Calculated properties

We ran r²SCAN on SrGaSbO (P6$_3$mc, no. 186) (at 300 K) and found that its κ$_{ph}$ ∥ a is 8.6 W m⁻¹ K⁻¹, its κ$_L$,b is 8.6 W m⁻¹ K⁻¹ and its κ$_L$ along c is 3.1 W m⁻¹ K⁻¹. When SrNi2(PO4)2 (P-1) (at 300 K) is calculated with r2SCAN+U, the single-grain lattice thermal conductivity κ$_l$ (a axis, 100 nm grain) is 2.2 W m⁻¹ K⁻¹, the intragrain lattice thermal conductivity along b for a grain size of 100 nm is 1.6 W m⁻¹ K⁻¹ and the intragrain lattice thermal conductivity along c for a grain size of 100 nm is 1.6 W m⁻¹ K⁻¹. When La$_3$Au$_3$Bi$_4$ (I$\bar{4}$3d, no. 220) (at 300 K) is calculated with r2SCAN+rVV10, the third- to second-order force ratio F$_3$/F$_2$ in percent at classical thermal displacements is 20, the four-phonon scattering as a percentage of all scattering of heat-carrying phonons is 4 and the percentage contribution of tunneling to thermal conductivity is 8. When SrCuScSe$_3$ (Cmcm, no. 63) (at 300 K) is calculated with r²SCAN, the 50% thermal conductivity accumulation frequency at 100 nm grain size is 57 1/cm and the 90% thermal conductivity accumulation frequency at 100 nm grain size is 166 1/cm.